DFT results

formula; space group; method; result
Cs3RbOs2O8; P-3m1; DFT-r2SCAN; "electrons per atom (filled shells, O 2p) 4.9; band centre from the valence band top (filled shells, O 2p) -4.52 eV"
InMg4La5; P4/mmm; DFT-r2SCAN; volume 31.5 Å³ per atom
PdNi5Se12; C2/m; r²SCAN+rVV10; "plasma frequency 2.49 eV; rms Fermi velocity 3.30 ×10⁵ m/s; resistivity times mean free path 29.0 ×10⁻¹⁶ Ω m²; lowest plasma frequency 2.41 eV; highest plasma frequency 2.53 eV; resistivity times mean free path along best axis 27.6 ×10⁻¹⁶ Ω m²"
VTaO4; C2/m; r²SCAN+U shifted to the HSE06 gap; "refractive index at 589 nm (at 5° from a) 2.04; refractive index at 589 nm (at 5° from b) 2.08; refractive index at 589 nm (perpendicular to the ab plane) 2.18"
NiFeP; P4/nmm; DFT-r2SCAN; "absorption of a small sphere in water (400 to 700 nm) 14 μm²/μm³; absorption of a small sphere in water (700 to 1350 nm) 4.4 μm²/μm³"
Pt3Pd2Mg2; C2/m; DFT-r2SCAN; "unscreened plasma energy of free electrons 3.28 eV; least unscreened plasma energy over polarisations 3.07 eV; plasmonic quality −ε1/ε2 at 633 nm 0.35; sunlight absorbed by an opaque piece 36 %; daylight through a 10 nm film 21 %; width of hyperbolic range 0.00 eV"
GdI4; C2/m; r²SCAN+rVV10; electron effective mass 1.40 electron masses
Al2S3; I41/amd; DFT-r2SCAN; "bulk over shear modulus 1.75; longitudinal sound speed 7.18 km/s; transverse sound speed 4.09 km/s; mean sound speed 4.55 km/s; Debye temperature 511 K; minimum lattice thermal conductivity 1.2 W/(m K)"
SnEu2; P6_3/mmc; DFT-r2SCAN; magnetic moment 4.68 μB per atom
SnCd3K2P4; Cm; r²SCAN+rVV10; "electrons per atom (filled shells, Sn 5p) 2.3; electrons per atom (filled shells, P 3p) 4.4; band centre from the Fermi level (filled shells, P 3p) -2.32 eV"
InZn5Ba5; P-6m2; DFT-r2SCAN; "interband ε2 (3 eV) 12; interband ε2 (5 eV) 3.9"
AuY6Sb2; P-62m; r²SCAN+rVV10; "site moments (Au) 0.07 μB; site moments (Sb) -0.03 μB"
SrNaBr2Cl; Cmcm; DFT-HSE06; calculated band gap 5.67 eV
Zr6AgZn5; Immm; DFT-r2SCAN; "colour CIELAB (L*) 79; colour CIELAB (a*) -1; colour CIELAB (b*) 3; colour CIELAB (C*) 3"
La2Ni2Sn3; Cmcm; DFT-r2SCAN; "mean Bader charge (La) 1.38 e; mean Bader charge (Ni) -0.40 e; mean Bader charge (Sn) -0.65 e"
alpha-LiUO6P; -; DFT-HSE06; "calculated least direct gap 4.33 eV; calculated band gap with spin-orbit coupling 4.10 eV; calculated least direct gap with spin-orbit coupling 4.10 eV"